Calculated properties

At the SCAN level, 2H-Si0.5Ge0.5 (under biaxial strain of +3% in the (0001) plane) (remark: doubtful: the gap is so narrow that the bands may be inverted) shows an orientationally averaged effective hole mass (harmonic average) of 0.164 m_e.
According to GGA-PBEsol, Al7Cu (P-6m2, No. 187) has a density ρ of 3.365 g/cm³, an average nearest-neighbor distance ⟨d_NN⟩ of 2.727 Å, an a of 2.812 Å, a lattice parameter c of 18.20 Å and an average nearest-neighbor distance at the 6-coordinate Cu site of 2.586 Å.
At the GGA-PBEsol level, LiPbSi (P63/mmc) (on the lattice of LiPbGe) shows a frequency of the lowest Γ-point optical mode (negative values denote imaginary frequencies) of 33.44 cm-1.
At the GGA-PBEsol level, Al2Au2Pr (P4/nmm, No. 129) (under biaxial strain of -0.75% in the (110) plane) shows an a of 4.370 Å, a lattice parameter c of 10.30 Å, a density ρ of 9.942 g/cm³, an average nearest-neighbor distance ⟨d_NN⟩ of 2.673 Å, a shortest Au nearest-neighbour distance of 2.468 Å and a maximum distance from Au to its first-shell neighbors of 2.565 Å.